Simulation summary

cubic PbS(100)/proustite Ag3AsS3(11-20) was studied in r2SCAN+rVV10, where its interface separation energy equals 0.543 J/m², its shortest distance across the interface equals 2.48 Å and its interfacial dipole energy equals -0.943 eV.
Within r2SCAN+rVV10, tetragonal ZnSnAs2(110)/monoclinic SrBi2O4(100) is found to have an interface separation energy of 0.531 J/m², a shortest distance across the interface of 2.08 Å and an interfacial dipole energy of 1.87 eV.